DFT results

We ran r2SCAN+rVV10+SOC on the (001) surface of monoclinic NaSbS2 (14.2 Å film) (remark: doubtful: it includes the strain energy of another functional's geometry) and found that its surface energy is 0.3 J m-2. When CuCd2GaS4 (copper cadmium gallium sulfide) (I-42m) is calculated with PET-OMat-S (machine-learned potential), the elastic stiffness c44 is 32.40 GPa, the frequency of the highest optical mode at Γ in the computed cell is 308.3 cm-1, the Poisson's ratio (Hill) is 0.328, the polycrystalline longitudinal elastic wave velocity vl is 4.570 km s⁻¹, the polycrystalline shear wave velocity is 2.310 km s⁻¹ and the ΘD (elastic) is 273.4 K. We ran PBEsol on a Cl atom occupying a P lattice site (next to 4 Sc, 4 Ti and 1 Zr) in ScZrTi2P2 (scandium zirconium titanium phosphide) (I4mm) (1 in 10) and found that its DOS within ~0.4 eV of EF is 0.655 states/eV per atom. We ran PBEsol on TiTaNi2Si2 (titanium tantalum nickel silicide) (Amm2) and found that its bulk modulus is 177 GPa. We ran PBEsol on the (10-10) surface of Y3RhIn2Al3 intermetallic (P-62m) (12.3 Å film) and found that its DOS within ~0.2 eV of EF is 0.797 states/eV per atom. We ran LDA on the (110) surface of GaAlNP (Pmc21) (15.2 Å film) (remark: doubtful: it includes the strain energy of another functional's geometry) and found that its surface energy is 0.9 J m-2. When the (110) surface of Ni2Ti2GeSi (Pmc21) (9.7 Å film) is calculated with HSE06, the DOS within ~0.2 eV of EF is 0.457 states/eV per atom. When the (110) surface of ScTiCu4Al2 intermetallic (I41/amd) (6.4 Å film) is calculated with r2SCAN, the mean nearest-neighbour distance is 2.553 Å, the vertical distance between the film's topmost and bottommost nuclei is 4.885 Å and the closest atom–atom distance is 2.529 Å. We ran HSE06 on a Sb atom occupying a Te lattice site (site 3 of 4) in ordered ZnSe0.5Te0.5 (P3m1) (1 in 12) and found that its calculated energy separation between the highest filled and lowest empty states is 0.000 eV. When the (010) surface of Sc2MnRh3 intermetallic (Cmmm) (6.6 Å film) is calculated with HSEsol, the calculated band gap is 0.0 eV. When a vanadium atom occupying a Ge lattice site in kesterite-type ZnCu2GeTe4 (1 in 4) is calculated with r2SCAN (remark: doubtful: the moment doesn't fit the electron count, so bands are partly filled on this k-mesh), the calculated energy separation between the highest filled and lowest empty states is 0.000 eV. When TlZnCl3 (thallium zinc chloride) (C2/m) is calculated with PBEsol, the CBM effective mass is 0.60 m0. We ran r2SCAN on the (0001) surface of hcp Ba (3.6 Å film) (remark: doubtful) and found that its E_vac − EF is 2.1 eV. Experiment gives Ba (Im-3m) a work function of 2.49 eV (polycrystal, averaged literature data). We ran HSE03 on the (100) surface of Zn2MgSSe2 (I-4m2) (6.0 Å film) and found that its calculated band gap is 3.0 eV. When neutral S on the P site in a sheet of CaPS3 (40-atom cell, from the pure elements) is calculated with PET-OMat-S+D3(BJ) (machine-learned potential), the formation enthalpy is 2.7 eV. We ran r2SCAN+SOC on a neutral Mg vacancy in MgHfCuZn intermetallic (F-43m) (32-atom cell) and found that its DOS within ~0.4 eV of EF is 0.362 states/eV per atom.